Crystal  Space group  Case  Method  Result
FeGe$_2$Mn  P2$_1$  -  DFT (r2SCAN)  ρ$_{calc}$ 7.81 g cm⁻³; signed distance to the hull of all other phases (positive above) 135 meV per atom; atomisation energy per atom 3.90 eV per atom; electronic density of states at the Fermi level N(E$_F$) 0.46 per eV per atom
CuPt-ordered Ga2AsP  R3m  -  DFT (r2SCAN)  highest principal lattice thermal conductivity (LTC) at 300 K from an r2SCAN phonon BTE calculation 43.44 W/m-K; lattice thermal conductivity enhancement on isotopic purification at 300 K (r2SCAN) 2.86 %
BiIn$_3$Te$_2$  P3m1  -  r²SCAN+rVV10  bulk modulus B$_0$ 27 GPa
FNaO$_4$SZn  C2/c  -  AMSET without the carriers' screening of phonons (r²SCAN's bands fitted to HSE06's, with spin-orbit coupling)  polar optical phonon (POP) fraction of intrinsic electron scattering at 900 K 98 %; n-type power factor anisotropy at 900 K (AMSET, best-axis peak over worst-axis value at the same doping) 1.1; AMSET-calculated best-axis power factor (PF) at 900 K, maximized over electron concentration 1.1 μW/(cm K²); electrical conductivity at an electron concentration of 10¹⁹ cm⁻³ and 900 K (AMSET) 3 S/cm; electron drift mobility μ computed using AMSET at a carrier density of 10¹⁹ cm⁻³ and 900 K 2 cm2/V·s
CuGeInSe$_4$  I-4  -  DFT (r2SCAN)  bulk modulus B$_0$ 37 GPa
Rb2PbO2  P-1  -  Kwant, on bands from HSE06 with spin-orbit coupling  tunnel current density J$_{tun}$ at a reverse voltage of 0.3 V -3.7 log₁₀ of A/cm²
Te3SeO8  P-1  -  r²SCAN+rVV10  bulk modulus B$_0$ 44 GPa
Ga$_2$O$_6$Ti$_7$  C2/m  -  DFT (r2SCAN)  ΔE$_f$ -2.35 eV per atom
Na4CdP2  R-3m  -  hybrid DFT (HSE06)  ΔE$_f$ -0.40 eV per atom
Ag$_2$GaInS$_4$  I-42m  temperature: 50  hybrid DFT (HSE06)  κ$_L$ along the highest-κ$_L$ direction (BTE, HSE06, 50 K) 17.98 W/m-K; mean lattice contribution to the thermal conductivity at 50 K with all elements monoisotopic (Boltzmann equation, HSE06) 18.50 W/m-K; four-phonon scattering fraction for heat-carrying phonons at 50 K (BTE, HSE06) 7.3 %; thermal-conductivity-weighted median phonon mean free path at 50 K from HSE06 BTE calculations 509.4 nm; a-axis lattice thermal conductivity at 50 K (BTE, HSE06) 17.98 W/m-K; BTE-calculated LTC along the b axis at 50 K using HSE06 17.98 W/m-K
Al$_2$Ca$_3$O$_6$  R3c  temperature: 300  DFT (r2SCAN)  κ$_L$ along c at 300 K (r2SCAN-BTE) 1.62 W/m-K
Bi3InTe6  R3m  (0001) surface  r²SCAN+rVV10  surface energy σ 0.16 J/m2